DD-r2SCANH predicts that monoclinic Al2Se5 (space group C2/m) (-1% uniaxial strain parallel to [010]) has a calculated lowest direct band-gap energy E_dir of 2.564 eV.